First-principles data

The ligand transfer F* + SnCl4 → Cl* + SnFCl3, which hands Cl to a top In atom (originally bonded to 3 O and 3 F) on fluorinated bixbyite In2O3(111), with 3.4 F per nm² (1.78 nm² cell) was studied in transition-state theory on HSE06-D3(BJ)//r2SCAN+rVV10 (remark: r2SCAN+rVV10 missed its lab check on barriers; a higher saddle may lie on the way; the barrier may be largely the molecule's release from another site; the products lie above the transition state; the reagent may bind far more strongly at the surface's O), where its log10 of the rate constant of crossing the barrier in s⁻¹ (from the adsorbed state, 150 °C) equals -2.1, its log10 of the rate constant of crossing the barrier in s⁻¹ (from the adsorbed state, 250 °C) equals 0.9 and its log10 of the rate constant of crossing the barrier in s⁻¹ (from the adsorbed state, 350 °C) equals 2.9.
The reaction O-InMe2* + glycol → O-InMe(OCH2CH2OH)* + CH4 (co-reactant's ligand exchange; following O-H* + InMe3 → O-InMe2* + CH4; the grafted In is bonded to one O and one OH of the surface) on low-cristobalite SiO₂(101) carrying 4.9 single (Q³) SiOH groups per 100 Å² (computational cell spanning 1.63 nm^2) was studied in transition-state theory on HSE06-D3(BJ)//r2SCAN+rVV10 with a ωB97M-V cluster correction (remark: r2SCAN+rVV10 missed its lab check on barriers), where its log10 of the rate constant of crossing the barrier in s⁻¹ (from the adsorbed state, 100 °C) equals -3.8, its log10 of the rate constant of crossing the barrier in s⁻¹ (from the adsorbed state, 200 °C) equals -0.4, its log10 of the rate constant of crossing the barrier in s⁻¹ (from the adsorbed state, 300 °C) equals 1.8 and its log10 of the rate constant of crossing the barrier in s⁻¹ (from the adsorbed state, 400 °C) equals 3.3.
The reaction H* + H* → H2(g) (recombinative desorption) at two top atoms that face each other across a trough (In-H and Sb-H) on otherwise clean InSb(110) (1.80 nm² cell) was studied in transition-state theory on HSE06-D3(BJ)//r2SCAN+rVV10 (remark: r2SCAN+rVV10 missed its lab check on barriers), where its log10 of the rate constant of crossing the barrier in s⁻¹ (300 °C) equals 7.3, its log10 of the rate constant of crossing the barrier in s⁻¹ (400 °C) equals 8.1 and its log10 of the rate constant of crossing the barrier in s⁻¹ (500 °C) equals 8.7.
Within transition-state theory on HSE06-D3(BJ)//r2SCAN+rVV10, the etch step (*N)2(*NH)Si(NH2) + HF(g) + HF(g) → (*N)2(*NH)SiF + HF(g) + NH3(g) (HF replacing NH2, with a second HF as the proton's relay) on β-Si₃N₄(0001) with surface densities of 6.0 NH₂/nm² and 6.0 NH/nm² (in-plane supercell area: 1.50 nm2) (remark: r2SCAN+rVV10 missed its lab check on barriers; a higher saddle may lie on the way; the saddle covers only a later part of the step) is found to have a log10 of the rate constant of crossing the barrier in s⁻¹ (from the adsorbed state, 25 °C) of -8.3, a log10 of the rate constant of crossing the barrier in s⁻¹ (from the adsorbed state, 250 °C) of 0.7 and a log10 of the rate constant of crossing the barrier in s⁻¹ (from the adsorbed state, 600 °C) of 5.6.
The ligand transfer F* + Zn(C2H5)2 → C2H5* + ZnF(C2H5), which hands C2H5 to a top Al atom (originally bonded to 5 F) on 5-fold site of α-AlF₃(011̄2) (in-plane supercell area: 1.92 nm2) was studied in transition-state theory on rev-vdW-DF2//r2SCAN+rVV10 (remark: r2SCAN+rVV10 missed its lab check on barriers; a lower path may exist; the products lie above the transition state), where its log10 of the rate constant of crossing the barrier in s⁻¹ (from the adsorbed state, 150 °C) equals 4.3, its log10 of the rate constant of crossing the barrier in s⁻¹ (from the adsorbed state, 250 °C) equals 5.8 and its log10 of the rate constant of crossing the barrier in s⁻¹ (from the adsorbed state, 350 °C) equals 6.8.
The reaction OH* + AcOH → OAc* + H2O (surface group's replacement) on hydroxylated (110) face of rutile SnO₂ with 4.7 terminal OH and 4.7 bridging OH per nm² (1.29 nm² simulation cell) was studied in transition-state theory on ωB97M-V//r2SCAN+rVV10 (remark: not checked against measurements; sensitive to the slab's thickness), where its log10 of the rate constant of crossing the barrier in s⁻¹ (from the adsorbed state, 300 °C) equals 3.2 and its log10 of the rate constant of crossing the barrier in s⁻¹ (from the adsorbed state, 400 °C) equals 4.4.
The reaction Si4H10(g) → Si2H5* + Si2H5* (dissociative adsorption; Si2H5 goes to the Si rest atom and Si2H5 to the Si adatom) at an adatom and the nearest rest atom (bare Si and bare Si) on clean Si(111)-2x2, adatom model (1.54 nm² simulation cell) was studied in transition-state theory on rev-vdW-DF2//r2SCAN+rVV10 (remark: r2SCAN+rVV10 missed its lab check on barriers), where its log10 of the rate constant of crossing the barrier in s⁻¹ (from the adsorbed state, 400 °C) equals 9.9, its log10 of the rate constant of crossing the barrier in s⁻¹ (from the adsorbed state, 600 °C) equals 10.5, its log10 of the rate constant of crossing the barrier in s⁻¹ (from the adsorbed state, 800 °C) equals 10.8 and its log10 of the rate constant of crossing the barrier in s⁻¹ (from the adsorbed state, 1000 °C) equals 11.1.
Within transition-state theory on RPBE//r2SCAN+rVV10, the reaction C2H5* + H* → C2H6(g) (recombinative desorption) at two top atoms that face each other across a trough (Al-C2H5 and As-H) on otherwise clean AlAs(110) (1.36 nm² cell) (remark: r2SCAN+rVV10 missed its lab check on barriers) is found to have a log10 of the rate constant of crossing the barrier in s⁻¹ (400 °C) of 5.3, a log10 of the rate constant of crossing the barrier in s⁻¹ (550 °C) of 6.6 and a log10 of the rate constant of crossing the barrier in s⁻¹ (700 °C) of 7.5.
The reaction NH3 → NH2* + H* (dissociative adsorption) on clean Al(111) (1.10 nm² simulation cell) was studied in transition-state theory on r2SCAN+rVV10 (remark: this method missed its lab check on barriers), where its log10 of the rate constant of crossing the barrier in s⁻¹ (from the adsorbed state, 300 °C) equals 2.7 and its log10 of the rate constant of crossing the barrier in s⁻¹ (from the adsorbed state, 400 °C) equals 4.2.
The reaction SiH2CH3* → SiH2* + CH3* (decomposition of an adsorbed fragment; the group's CH3 moves to a surface Si atom that is two bonds from its site, and its Si atom bonds to a surface Ge atom that is two bonds from its site) at the two atoms of one dimer (Si-SiH2CH3 and Si-H) on otherwise bare Si₀.₅Ge₀.₅(001)-2×1 surface, biaxially strained by −2.0% to match the in-plane lattice of Si (2.36 nm² simulation cell) was studied in transition-state theory on HSE06-D3(BJ)//r2SCAN+rVV10 (remark: r2SCAN+rVV10 missed its lab check on barriers; a lower path may exist; a state with two lone dangling bonds may have a lower, spin-polarized form; may be too high, as neighbouring dimers tilt alike at a saddle; one random arrangement of the alloy; the reference surface relaxed to a lower form), where its log10 of the rate constant of crossing the barrier in s⁻¹ (400 °C) equals 2.5, its log10 of the rate constant of crossing the barrier in s⁻¹ (600 °C) equals 4.7, its log10 of the rate constant of crossing the barrier in s⁻¹ (800 °C) equals 6.1 and its log10 of the rate constant of crossing the barrier in s⁻¹ (1000 °C) equals 7.0.
The ligand transfer O* + SO2Cl2 → O-SO2Cl* + Cl*, which hands Cl to a top Y atom (originally bonded to 5 O) on clean bixbyite Y₂O₃(111) (in-plane supercell area: 1.94 nm2) was studied in transition-state theory on ωB97M-V//r2SCAN+rVV10 (remark: not checked against measurements; a barrierless path may exist; a higher saddle may lie on the way; the saddle covers only a later part of the step), where its log10 of the rate constant of crossing the barrier in s⁻¹ (from the adsorbed state, 150 °C) equals 8.6, its log10 of the rate constant of crossing the barrier in s⁻¹ (from the adsorbed state, 250 °C) equals 9.4 and its log10 of the rate constant of crossing the barrier in s⁻¹ (from the adsorbed state, 350 °C) equals 10.0.
Within transition-state theory on HSE06-D3(BJ)//r2SCAN+rVV10, the reaction AsHC(CH3)3* → AsH* + H* + CH2C(CH3)2(g) (β-hydride elimination; the group's β H atom goes to a surface P atom that is bonded to its site) at two bonded surface atoms (Ga-AsHC(CH3)3 and P-H) on GaP (110) surface, otherwise clean (1.25 nm² simulation cell) (remark: not checked against measurements; a lower path may exist) is found to have a log10 of the rate constant of crossing the barrier in s⁻¹ (400 °C) of -4.5, a log10 of the rate constant of crossing the barrier in s⁻¹ (550 °C) of -1.0 and a log10 of the rate constant of crossing the barrier in s⁻¹ (700 °C) of 1.5.
Within transition-state theory on HSE06-D3(BJ)//r2SCAN+rVV10, the ligand transfer F* + BBr3 → Br* + BFBr2, which hands Br to a top Zn atom (originally bonded to 5 F) on ZnF₂(110) (in-plane supercell area: 1.65 nm2) (remark: r2SCAN+rVV10 missed its lab check on barriers; a higher saddle may lie on the way; a lower path may exist; the products lie above the transition state) is found to have a log10 of the rate constant of crossing the barrier in s⁻¹ (from the adsorbed state, 150 °C) of 8.6, a log10 of the rate constant of crossing the barrier in s⁻¹ (from the adsorbed state, 250 °C) of 9.5 and a log10 of the rate constant of crossing the barrier in s⁻¹ (from the adsorbed state, 350 °C) of 10.1.
The etch step (*Ge)SiH2Cl + HF(g) + H2O(g) → *GeH + H2O(g) + SiH2ClF(g) (HF breaking the last Si-Ge back bond, with H2O as the proton's relay) on H-Ge(111) surface with each top Ge atom singly terminated (lateral cell size: 1.25 nm²) was studied in transition-state theory on HSE06-D3(BJ)//r2SCAN+rVV10 with a ωB97M-V cluster correction (remark: r2SCAN+rVV10 missed its lab check on barriers), where its log10 of the rate constant of crossing the barrier in s⁻¹ (from the adsorbed state, 25 °C) equals -6.9, its log10 of the rate constant of crossing the barrier in s⁻¹ (from the adsorbed state, 250 °C) equals 0.0 and its log10 of the rate constant of crossing the barrier in s⁻¹ (from the adsorbed state, 600 °C) equals 3.6.
Within transition-state theory on RPBE//r2SCAN+rVV10, the reaction O-H* + BCl3 → O-BCl2* + HCl (first ligand exchange) on hydroxylated monoclinic HfO₂ (1̄11) with terminal OH, bridging OH and H₂O densities of 2.3, 2.3 and 2.3 nm⁻² respectively (computational cell spanning 1.31 nm^2) (remark: r2SCAN+rVV10 missed its lab check on barriers; a lower path may exist; other bonds change too) is found to have a log10 of the rate constant of crossing the barrier in s⁻¹ (from the adsorbed state, 100 °C) of 2.7, a log10 of the rate constant of crossing the barrier in s⁻¹ (from the adsorbed state, 200 °C) of 5.0, a log10 of the rate constant of crossing the barrier in s⁻¹ (from the adsorbed state, 300 °C) of 6.5 and a log10 of the rate constant of crossing the barrier in s⁻¹ (from the adsorbed state, 400 °C) of 7.5.
Within transition-state theory on ωB97M-V//r2SCAN+rVV10, the reaction O-H* + Ti(OiPr)4 → O-Ti(OiPr)3* + iPrOH (first ligand exchange) on wurtzite-phase ZnO(0001) ALD starting surface with 5.6 bridging hydroxyls (OH) per nm² (1.08 nm² simulation cell) (remark: r2SCAN+rVV10 missed its lab check on barriers; crowded by its periodic images; the polar slab has an unscreened field) is found to have a log10 of the rate constant of crossing the barrier in s⁻¹ (from the adsorbed state, 100 °C) of 1.7, a log10 of the rate constant of crossing the barrier in s⁻¹ (from the adsorbed state, 200 °C) of 4.0, a log10 of the rate constant of crossing the barrier in s⁻¹ (from the adsorbed state, 300 °C) of 5.5 and a log10 of the rate constant of crossing the barrier in s⁻¹ (from the adsorbed state, 400 °C) of 6.6.
The reaction H2O → OH* + H* (dissociative adsorption) on clean (110) surface of InAs (1.57 nm² simulation cell) was studied in transition-state theory on ωB97M-V//r2SCAN+rVV10 (remark: r2SCAN+rVV10 missed its lab check on barriers), where its log10 of the rate constant of crossing the barrier in s⁻¹ (from the adsorbed state, 400 °C) equals 1.1.
The reaction N2H4(g) → N2H3* + H* (dissociative adsorption; N2H3 goes to the Al adatom and H to the N rest atom) at an adatom and the nearest rest atom (bare Al and bare N) on clean AlN(000-1)-2×2 with Al adatoms (1.00 nm² cell) was studied in transition-state theory on r2SCAN+rVV10 (remark: this method missed its lab check on barriers), where its log10 of the rate constant of crossing the barrier in s⁻¹ (from the adsorbed state, 1100 °C) equals 10.8, its log10 of the rate constant of crossing the barrier in s⁻¹ (from the adsorbed state, 1350 °C) equals 11.1 and its log10 of the rate constant of crossing the barrier in s⁻¹ (from the adsorbed state, 1600 °C) equals 11.3.
The reaction H* + H* → H2(g) (recombinative desorption) at two bonded surface atoms (B-H and N-H) on GaN (101̄0) surface, otherwise clean (1.32 nm² simulation cell) was studied in transition-state theory on HSE06-D3(BJ)//r2SCAN+rVV10 (remark: r2SCAN+rVV10 missed its lab check on barriers), where its log10 of the rate constant of crossing the barrier in s⁻¹ (700 °C) equals 3.4, its log10 of the rate constant of crossing the barrier in s⁻¹ (900 °C) equals 5.1 and its log10 of the rate constant of crossing the barrier in s⁻¹ (1100 °C) equals 6.3.
Within transition-state theory on rev-vdW-DF2//r2SCAN+rVV10, the reaction F* + H* → HF (ligand's removal by adsorbed hydrogen; following HF → F* + H*) on bare Co(0001) (0.84 nm² cell) (remark: not checked against measurements) is found to have a log10 of the rate constant of crossing the barrier in s⁻¹ (100 °C) of -1.7, a log10 of the rate constant of crossing the barrier in s⁻¹ (200 °C) of 1.7, a log10 of the rate constant of crossing the barrier in s⁻¹ (300 °C) of 3.9 and a log10 of the rate constant of crossing the barrier in s⁻¹ (400 °C) of 5.5.
Within transition-state theory on RPBE//r2SCAN+rVV10, the reaction O-TiCl3* + H2O → O-TiCl2(OH)* + HCl (co-reactant's ligand exchange; following O-H* + TiCl4 → O-TiCl3* + HCl; the grafted Ti is bonded to two O and one OH of the surface) on OH-functionalized amorphous Ta₂O₅ (4.7 groups/nm²) (computational cell spanning 1.27 nm^2) (remark: r2SCAN+rVV10 missed its lab check on barriers; a higher saddle may lie on the way; one patch of a glass that a learned potential made; the barrier may be largely the molecule's release from another site) is found to have a log10 of the rate constant of crossing the barrier in s⁻¹ (from the adsorbed state, 300 °C) of 6.3 and a log10 of the rate constant of crossing the barrier in s⁻¹ (from the adsorbed state, 400 °C) of 7.2.
Within transition-state theory on HSE06-D3(BJ)//r2SCAN+rVV10, the reaction OH* + NH3 → NH2* + H2O (surface group's replacement) on hydroxylated β-Ga₂O₃(010) surface (5.8 terminal OH nm⁻², 5.8 bridging OH nm⁻²) (1.37 nm² simulation cell) (remark: not checked against measurements; the barrier may be largely the molecule's release from another site; the products lie above the transition state) is found to have a log10 of the rate constant of crossing the barrier in s⁻¹ (from the adsorbed state, 400 °C) of 6.0.
The reaction CH3* + H* → CH4(g) (recombinative desorption) at two top atoms that face each other across a trough (Ga-CH3 and As-H) on GaAs (110) surface, otherwise clean (1.35 nm² simulation cell) was studied in transition-state theory on rev-vdW-DF2//r2SCAN+rVV10 (remark: r2SCAN+rVV10 missed its lab check on barriers), where its log10 of the rate constant of crossing the barrier in s⁻¹ (400 °C) equals 4.9, its log10 of the rate constant of crossing the barrier in s⁻¹ (550 °C) equals 6.3 and its log10 of the rate constant of crossing the barrier in s⁻¹ (700 °C) equals 7.2.
Within transition-state theory on r2SCAN+rVV10, the reaction S-H* + AlMe3 → S-AlMe2* + CH4 (first ligand exchange) on zinc-blende ZnS(110) surface at a H₂S coverage of one per top Zn, with one third of the H₂S present as SH + H (1.22 nm² simulation cell) (remark: this method missed its lab check on barriers; the reference surface relaxed to a lower form) is found to have a log10 of the rate constant of crossing the barrier in s⁻¹ (from the adsorbed state, 100 °C) of 9.8, a log10 of the rate constant of crossing the barrier in s⁻¹ (from the adsorbed state, 200 °C) of 10.3, a log10 of the rate constant of crossing the barrier in s⁻¹ (from the adsorbed state, 300 °C) of 10.7 and a log10 of the rate constant of crossing the barrier in s⁻¹ (from the adsorbed state, 400 °C) of 10.9.
The reaction NH2* + MeOH → OMe* + NH3 (surface group's replacement) on amorphous Si2N2O with 1.7 NH2, 3.4 OH and 3.4 NH per nm² (1.18 nm² cell) was studied in transition-state theory on rev-vdW-DF2//r2SCAN+rVV10 (remark: not checked against measurements; a more strongly bound state lies off this path; its edge-sharing tetrahedra may be unusually reactive; one patch of a glass that a learned potential made; the gas binds more strongly elsewhere, from where a barrier would be higher), where its log10 of the rate constant of crossing the barrier in s⁻¹ (from the adsorbed state, 100 °C) equals -0.8, its log10 of the rate constant of crossing the barrier in s⁻¹ (from the adsorbed state, 200 °C) equals 2.0, its log10 of the rate constant of crossing the barrier in s⁻¹ (from the adsorbed state, 300 °C) equals 3.8 and its log10 of the rate constant of crossing the barrier in s⁻¹ (from the adsorbed state, 400 °C) equals 5.0.
Within transition-state theory on r2SCAN+rVV10, the etch step HBr(g) → Br (on 1 Zr) + H (on 1 O) (HBr splitting its H-Br bond, starting over Zr and O) on monoclinic-phase ZrO₂(1̄11) after hydroxylation, with 2.3 nm⁻² terminal OH, 2.3 nm⁻² bridging OH and 2.3 nm⁻² H₂O (lateral cell size: 1.33 nm²) (remark: not checked against measurements) is found to have a log10 of the rate constant of crossing the barrier in s⁻¹ (from the adsorbed state, 25 °C) of 11.7 and a log10 of the rate constant of crossing the barrier in s⁻¹ (from the adsorbed state, 250 °C) of 12.1.
Within transition-state theory on HSE06-D3(BJ)//r2SCAN+rVV10, the reaction Zn(C2H5)2(g) → ZnC2H5* + C2H5* (dissociative adsorption; ZnC2H5 goes to the P atom and C2H5 to the In atom) at two top atoms that face each other across a trough (bare In and bare P) on clean InP(110) (1.47 nm² cell) (remark: r2SCAN+rVV10 missed its lab check on barriers) is found to have a log10 of the rate constant of crossing the barrier in s⁻¹ (from the adsorbed state, 400 °C) of 11.6, a log10 of the rate constant of crossing the barrier in s⁻¹ (from the adsorbed state, 550 °C) of 11.9 and a log10 of the rate constant of crossing the barrier in s⁻¹ (from the adsorbed state, 700 °C) of 12.1.
Within transition-state theory on HSE06-D3(BJ)//r2SCAN+rVV10, the reaction O-H* + (O)2AlEt* → (O)3Al* + C2H6 (later ligand exchange; following O-H* + AlEt3 → O-AlEt2* + C2H6 and then O-H* + O-AlEt2* → (O)2AlEt* + C2H6; the grafted Al is bonded to two O and one OH of the surface) on hydroxylated α-Al2O3(0001), with 15.3 bridging OH per nm² (1.37 nm² cell) (remark: r2SCAN+rVV10 missed its lab check on barriers) is found to have a log10 of the rate constant of crossing the barrier in s⁻¹ (100 °C) of -0.6, a log10 of the rate constant of crossing the barrier in s⁻¹ (200 °C) of 2.3, a log10 of the rate constant of crossing the barrier in s⁻¹ (300 °C) of 4.1 and a log10 of the rate constant of crossing the barrier in s⁻¹ (400 °C) of 5.4.
Within transition-state theory on HSE06-D3(BJ)//r2SCAN+rVV10, the reaction AlCH3(g) + H* → AlH(CH3)* (insertion in a surface bond) at a surface In atom on InN (0001) face covered with adsorbed hydrogen (3/4 ML H, 1.30 nm² supercell) (remark: not checked against measurements; a carrier lies partly on the slab's underside; its electronic state is in doubt) is found to have a log10 of the rate constant of crossing the barrier in s⁻¹ (from the adsorbed state, 400 °C) of 9.5, a log10 of the rate constant of crossing the barrier in s⁻¹ (from the adsorbed state, 550 °C) of 10.3 and a log10 of the rate constant of crossing the barrier in s⁻¹ (from the adsorbed state, 700 °C) of 10.8.
Within transition-state theory on RPBE//r2SCAN+rVV10, the reaction O-Ti(OiPr)3* → O-TiH(OiPr)2* + Me2C=O (β-hydride elimination; following O-H* + Ti(OiPr)4 → O-Ti(OiPr)3* + iPrOH; the grafted Ti is bonded to one O and one OH of the surface) on hydroxylated anatase-phase TiO₂ (001), terminal OH site density 4.7 per nm² (1.28 nm² simulation cell) (remark: not checked against measurements; the saddle may be that of another motion) is found to have a log10 of the rate constant of crossing the barrier in s⁻¹ (100 °C) of -17.7, a log10 of the rate constant of crossing the barrier in s⁻¹ (200 °C) of -11.2, a log10 of the rate constant of crossing the barrier in s⁻¹ (300 °C) of -6.9 and a log10 of the rate constant of crossing the barrier in s⁻¹ (400 °C) of -3.9.
Within transition-state theory on HSE06-D3(BJ)//r2SCAN+rVV10, the reaction Cl* + H* → HCl(g) (recombinative desorption) at neighbouring atoms of two dimers in one row (Si-Cl and Ge-H) on otherwise H-covered Si0.75Ge0.25(001)-2×1, strained to the lattice of Si (−1.0%) (2.36 nm² cell) (remark: r2SCAN+rVV10 missed its lab check on barriers; a lower path may exist; one random arrangement of the alloy; the saddle may be that of another motion) is found to have a log10 of the rate constant of crossing the barrier in s⁻¹ (400 °C) of -6.1, a log10 of the rate constant of crossing the barrier in s⁻¹ (600 °C) of -1.3, a log10 of the rate constant of crossing the barrier in s⁻¹ (800 °C) of 1.7 and a log10 of the rate constant of crossing the barrier in s⁻¹ (1000 °C) of 3.7.
Within transition-state theory on r2SCAN+rVV10, the reaction NH2* → NH* + H* (decomposition of an adsorbed fragment; the group's H moves to a surface Si atom that is bonded to its site) at the two atoms of one dimer (Si-NH2 and bare Si) on 3C-SiC(001)-2×1 with H on all other surface sites (1.52 nm² simulation cell) (remark: this method missed its lab check on barriers; the reference surface relaxed to a lower form) is found to have a log10 of the rate constant of crossing the barrier in s⁻¹ (1100 °C) of 5.3, a log10 of the rate constant of crossing the barrier in s⁻¹ (1350 °C) of 6.6 and a log10 of the rate constant of crossing the barrier in s⁻¹ (1600 °C) of 7.6.